First-principles data

LiPd2Be15 (P-6m2)
functional: r2SCAN, quasi-harmonic to first order
mean linear thermal expansion coefficient at 300 K from r2SCAN: 11.4 ppm/°C
mean α_L (r²SCAN, 300–1000 K): 14.5 ppm/°C
r2SCAN-calculated mean Grüneisen constant at 300 K: 1.32
r2SCAN thermal pressure coefficient at 300 K: 4.13 MPa/K

Na2SO3 (disodium sulfite) (P-3)
functional: HSE06 hybrid DFT
calculated energy band gap: 6.36 eV

Cs2Nd2(SeO3)(TeO3)I4 (Pm)
functional: r2SCAN, harmonic
r2SCAN wavenumber of the lowest Γ-point optical phonon (negative when imaginary): 21 cm-1
highest Γ-point phonon frequency without LO-TO splitting (r2SCAN): 872 cm-1
softest cell-doubling zone-boundary phonon in r2SCAN (imaginary frequencies given as negative): 9 cm-1
max. imag. phonon freq. (r2SCAN, listed as negative, 0 if none): 0 cm-1
upper limit of the r2SCAN phonon spectrum: 882 cm-1
avg. phonon freq. (DFT, r2SCAN): 219 cm-1

Cs2TlGaTe4 (C2)
functional: HSE06 hybrid DFT
calculated energy band gap: 1.69 eV

Cd2InSbS2(010) (Imm2)
functional: r2SCAN meta-GGA
surface energy γ: 0.40 J/m^2

chalcopyrite lithium gallium ditelluride(110)
functional: r2SCAN+rVV10
E_vac − E_VBM: 5.81 eV

Cs2MgSnCl6 (Fm-3m)
functional: r2SCAN meta-GGA
elastic shear modulus: 15 GPa
modulus of elasticity in tension: 39 GPa

KZnAlAs2(0001) (P3m1)
functional: r2SCAN+rVV10
remark: may be polar
surface energy γ: 0.61 J/m^2

NaLiYScSeS3 (R3m)
functional: r2SCAN meta-GGA
ρ: 3.36 g/cc
atomisation energy per atom: 4.80 eV per atom

TiSnO3 (I4/m), (100) surface
functional: r2SCAN meta-GGA
surface energy γ: 0.29 J/m^2

CdZnMo3O8 (P63mc)
functional: r2SCAN+U
elastic shear modulus: 67 GPa
modulus of elasticity in tension: 178 GPa

LiGa2Al (P4/mmm)
functional: r2SCAN meta-GGA
bulk modulus: 63 GPa

Ga2Te5 (digallium pentatelluride) (Cmc21)
functional: Boltzmann equation in r2SCAN+rVV10
relative coherence contribution to the lattice thermal conductivity at 300 K (BTE, r2SCAN): 2.76 %
r2SCAN Boltzmann-transport lattice thermal conductivity anisotropy (highest/lowest direction) at 300 K: 8.78
minimum over directions of the lattice thermal conductivity κ_l at 300 K from r2SCAN Boltzmann transport: 0.67 W m-1 K-1
average phonon broadening relative to mode frequency at 300 K from the BTE with the r2SCAN functional: 1.52 %
κ_l,avg (300 K, phonon BTE, r2SCAN): 2.63 W m-1 K-1

TiIr2Zn(210) (Fm-3m)
functional: r2SCAN meta-GGA
E_vac − E_F: 4.24 eV

IrTe3 (P21/c)
functional: r2SCAN+rVV10
V/N: 25.5 Å³ per atom

CaAl2CO2 (P-3m1)
functional: r2SCAN meta-GGA
ρ: 3.11 g/cc
formation energy with respect to competing phases: 87 meV/atom
atomisation energy per atom: 5.77 eV per atom

ScInSe2 (R-3m), temperature: 300, bands: hse06, carriers: electrons, doping: 19
functional: perturbation theory (r2SCAN)
electronic relative permittivity ε_el provided to AMSET: 10.8

Ca2V2O7 (calcium pyrovanadate) (Ima2)
functional: r2SCAN meta-GGA
bulk modulus: 130 GPa

Ba2ZnF6 (I4/mmm)
functional: r2SCAN meta-GGA
ΔE_f: -3.66 eV per atom

ZnTi3O7 (Cc)
functional: HSE06 hybrid DFT
calculated smallest direct gap: 4.17 eV
ρ: 4.75 g/cc
formation energy with respect to competing phases: 99 meV/atom

WSi2N4 (R3m)
functional: r2SCAN meta-GGA
calculated smallest direct gap: 2.57 eV

Pb2HfSe4 (Pbam), (110) surface
functional: r2SCAN+rVV10
surface energy γ: 0.32 J/m^2

BeAl2Ta2O9 (Cc)
functional: r2SCAN meta-GGA
V/N: 9.9 Å³ per atom

Pd4SnAs (Pnma)
functional: r2SCAN meta-GGA
root mean square Fermi velocity: 5.44 10⁵ m/s
ω_p,a: 3.89 eV
plasma energy along the b direction: 3.45 eV
unscreened plasma frequency along c: 3.56 eV

TiTa4B10 (Cmmm)
functional: r2SCAN meta-GGA
magnetic moment per atom: 0.00 μB/atom

La2Ga2Te (R-3m), spin-orbit: if heavy
functional: the bands' velocities (r2SCAN, with PBEsol's spin-orbit correction)
plasma energy ħω_p calculated with r2SCAN, including any SOC shift: 1.96 eV

Sr3Ta2O8(11-1) (C2/c)
functional: r2SCAN meta-GGA
surface energy γ: 0.62 J/m^2

IrCuSb (P63/mmc)
functional: r2SCAN+rVV10
V/N: 16.1 Å³ per atom

K2Cu3O2I (R-3m)
functional: r2SCAN meta-GGA
ρ: 3.58 g/cc
formation energy with respect to competing phases: 30 meV/atom
atomisation energy per atom: 3.54 eV per atom

Mg4V6N12Te (I-43m)
functional: derived from first-order quasi-harmonic phonons in HSE06 (with r2SCAN's k-mesh correction)
thermoelastic relaxation strength at 300 K (HSE06): 1.51 parts per thousand

Hf2TiPt3Zn3 (Cmcm)
functional: r2SCAN meta-GGA
bulk modulus: 172 GPa

KBa3AgHgSb2 (Pmm2)
functional: r2SCAN meta-GGA
V/N: 36.2 Å³ per atom